tetragonal Ti3Tl [No. 139] was studied in DFT (r2SCAN), where its E_f equals -0.1 eV/atom.

Within DFT (r2SCAN), orthorhombic Co3Al2Sn2(101) [No. 71] is found to have a surface energy per unit area of 1.3 J m-2.

Within r2SCAN+rVV10, orthorhombic Ho5Al2Bi2 [No. 64] is found to have a modulus of rigidity of 34 GPa and an elastic modulus of 86 GPa.

The (001) surface of Bi5Fe2O12 [C2/m] was studied in DFT (r2SCAN) (remark: perhaps lowered by a distortion), where its surface energy per unit area equals 0.3 J m-2.

rhombohedral Ca2PF [No. 166] was studied in hybrid DFT (HSE06), where its calculated min. direct gap equals 1.96 eV.

Within DFT (r2SCAN), L12 Mn3Sb [No. 221] is found to have a bulk modulus B of 71 GPa.

trigonal Ti6Sn2N [No. 164] was studied in DFT (r2SCAN) (remark: the magnetic order is undecided), where its net magnetization equals 0.0 μB/atom.

tetragonal Fe5Si2B [No. 140] was studied in DFT (r2SCAN), where its site magnetic moment (max.) equals 2.34 μ_B, its spontaneous magnetization equals 0.00 T, its spin polarization ratio at the Fermi energy (absolute value) equals 0.00 % and its energy gain of the FM state over the most stable alternative spin configuration equals -5 meV per magnetic atom.